crystal, space group, functional, net magnetic moment μ [μB per atom]
CeP (cerium phosphide), "Cmmm, No. 65", r²SCAN, 0.00
B2 ZrCo, Pm-3m, BEEF-vdW, 0.47
Ba5Ge2Sb, "I4/mcm, No. 140", r²SCAN, 0.00
LiAgCoF6, C2/c, r2SCAN+U, 0.00
Ba2AlGe (barium aluminum germanide), "P21/m, No. 11", r²SCAN, 0.00
K2PaPuO6 (potassium protactinium plutonium oxide), "P4/mmm, No. 123", r²SCAN, 0.00
Cd2Re2O7 (cadmium rhenium oxide), "Fd-3m, No. 227", GGA-PBEsol, 0.00
Y5AgGa2 intermetallic, "I4/mcm, No. 140", r²SCAN, 0.00
Sr2La3Ti2O10, Pm, r2SCAN+U, 0.00
K2HgPu3O12, P-1, r²SCAN, 0.11
Ca6MgAg intermetallic, "I4/mmm, No. 139", r²SCAN, 0.00
Y3Zn2In, P4/mmm, r²SCAN, 0.00
Ba6Br3RhS2, "C2/m, No. 12", r2SCAN+rVV10, 0.00
Ba2P, P-3m1, r2SCAN+rVV10, 0.00
Ba5As3, P63/mcm, r2SCAN+rVV10, 0.00
Ba12Ag6Al intermetallic, "Im-3, No. 204", r²SCAN, 0.02